First-principles data

HSE06 hybrid DFT run on GeSi₇C₂ [R3m], (0001)-plane biaxial strain: -3%, cell clamped out of plane finished: theoretical band gap = 0.00 eV
HISS+SOC run on Mg2BeZnSe4 [I-42m] finished: theoretical minimum direct band gap = 3.647 eV, orientationally averaged effective hole mass (harmonic average) = 0.489 mₑ